Simulation summary

Task: estimate the DFT-r2SCAN result for the (100) surface of Y4Ga2O (space group I4/mmm) (thickness t = 11.2 Å).
Answer: surface formation energy 1.2 J m⁻²